Computed values

substitutional Sb at the Co site 3.8 Å below the Co/Si-terminated CoSi2(110) surface by RPBE on rescaled rev-vdW-DF2 geometries (remark: the same calculation in rev-vdW-DF2 missed its lab check on pure metals) → reaction energy for substituting Sb for Co, consuming SbH3(g) and releasing 3/2 H2(g) and ferromagnetic Co(s) 2.73 eV
H-covered Ge(001)-2×1, reaction SiH3CH3(g) + H* → SiH2CH3* + H2(g) (exchange with a surface group; the two bonds swap partners) at a surface Sn atom next to Ge, surface supercell of 2.56 nm² by ωB97M-V//r2SCAN+rVV10 with a CCSD(T) cluster correction (remark: not checked against measurements) → reactant adsorption energy (negative if bound) -0.32 eV, energy change on going from the separated reactants to the separated products -0.40 eV, E(adsorbed products) − E(separated reactants), before desorption -0.42 eV, product desorption energy 0.02 eV
P_Ru in a-Ru50Ta50, sample mean, one value per site by RPBE on r2SCAN geometries (remark: the same calculation in r2SCAN missed its lab check; a learned potential made the glass; only 2 sites gave a value; sites were chosen for an easy hop of the host's atom) → vacancy-mechanism activation energy referenced to Ru self-diffusion, ΔEm − Eb with Eb positive for attraction -0.16 eV
Ga-Zn-O in the amorphous phase (Ga:Zn at. ratio 1:2), O vacancy holding two H (charge +2) by r2SCAN meta-GGA (remark: not checked against measurements; a learned potential made the glass; without the cell's charged background, about 0.2 eV higher per unit of positive charge; with the core hole its sign may differ; some sites include a lasting rearrangement of the glass) → site-averaged initial-state chemical shift of the O 1s binding energy (mean for O up to 4 Å from the defect, OH groups excluded, relative to their own defect-free values, 7 defect sites) 0.16 eV, O 1s core-level shift ΔEB in the initial-state approximation, averaged over O within 4 Å of the defect excluding hydroxyl groups and referenced to those atoms without the defect (lowest value among 7 sites) 0.07 eV, initial-state ΔEB(O 1s) (mean for non-hydroxyl O within 4 Å of the defect, referenced to the same atoms in the defect-free cell, highest of 7 sites) 0.28 eV
amorphous indium gallium zinc oxide with an atomic ratio of In:Ga:Zn = 3:2:1, In atom (bonded to 6 O; 2.12 Å from the defect) at an O vacancy (charge +2; the missing O was bonded to 2 In, 1 Ga and 1 Zn; nearest metals Ga at 2.0 Å, In at 2.1 Å, Zn at 2.2 Å, In at 2.2 Å and In at 3.4 Å) by LAK on r2SCAN geometries (remark: such values missed their lab check, which had only other elements; a learned potential made the glass) → ¹¹⁵In NMR quadrupolar coupling parameter C_Q -185 MHz
Mg at the Σ3 (112)[1-10] symmetric tilt grain boundary in fcc Rh, substituting for Rh, 5.65 solute atoms per nm² by PBEsol + Landauer transport (remark: the same calculation in r2SCAN missed its lab check on pure metals' clean boundaries; the solute changed the boundary's structure; may not be converged) → additional specific resistance due to the solute 0.231 fΩ m², specific resistance 0.617 fΩ m², mean reflection coefficient for electrons 58.6 %, specific Landauer conductance (per unit area) 0.9506 ×10¹⁵ S/m²
substitutionally Ti-doped Zn2SnO4 (P4122) (25% of Sn sites, 3.1×10²¹ cm⁻³), periodically repeated neutral dopants, lattice constants fixed at the undoped r2SCAN values, no SOC by TASK on r2SCAN geometries (remark: not checked against measurements) → centroid of the lowest Ti d-derived conduction-band level above the VBM 3.91 eV, lower band edge of the lowest Ti d resonance in the conduction band, referenced to the valence band maximum 3.66 eV, top of the lowest resonant Ti d band in the CB, measured from the VBM 4.16 eV, filling fraction of the lowest-lying Ti d state in the conduction band 0.0 %, share on Ti of the lowest Ti d level in the conduction band 84 %
α-Al2O3 in R-3c, pair made of interstitial Cu and La replacing Al, charge 0, spin 1/2, about C1 symmetry, nucleus: O with 3 Al at 1.77 to 1.87 Å and 1 La at 2.18 Å, 2.38 Å from the atom with the most spin by HSE06 hybrid DFT (remark: this charge is never the stable one) → atomic p spin population ρp (PAW sphere) 0.046 electrons
GaSb in F-43m, in uniaxial strain normal to (100), lateral lattice held by RPBE → true stress σ at a tensile strain of 36% 10.2 GPa, true stress σ at a tensile strain of 39% 10.0 GPa
amorphous In-Ga-Zn oxide (In:Ga:Zn = 3:1:2), O atom (bonded to 2 In and 2 Zn; 2.84 Å from the defect) at an O vacancy (charge +2; the missing O was bonded to 3 In; nearest metals In at 2.5 Å, In at 2.6 Å, In at 3.0 Å, Zn at 3.2 Å and Zn at 3.4 Å) by LAK on r2SCAN geometries (remark: such values missed their lab check; a learned potential made the glass) → ¹⁷O C_Q -2.72 MHz
clean (-111) face of m-HfO2, reaction SiMe3(NHSiMe3) → SiMe3* + NHSiMe3* (dissociative adsorption), simulation cell of area 1.31 nm² by HSE06-D3(BJ)//r2SCAN+rVV10 (remark: not checked against measurements) → E_ads before reaction (negative = bound) -1.73 eV, relative energy of the product (non-interacting reactants taken as zero) -2.53 eV
Ru(0001) with one fcc-bound H atom per top-layer Ru atom, C atom (in C12H33HfN4, which has no bond to the surface; bonded to 3 H and C; one of 4 alike) of reacted Hf(NEtMe)4 (turned into C12H33HfN4 (with H from the slab, with no bond to the surface)), coverage = 0.63/nm2 by PBEsol ΔSCF on r2SCAN+rVV10 geometries (remark: its lab check passed, but had no case like this; other products may be lower; the hole is probably overscreened in this small cell) → binding energy of the C 1s photoemission line (zero at the Fermi level, calibrated using one measured line) 285.34 eV